First-principles data

| crystal | symmetry | system | theory | D(E) averaged from about 0.2 eV below to about 0.2 eV above EF [states/eV per atom] |
|---|---|---|---|---|
| AuPd₂Zn₃ | P4/mmm | under 2.5 GPa | PBEsol+SOC | 0.299 |
| Ta2Li | P21/m | at 10 GPa | HSE | 0.660 |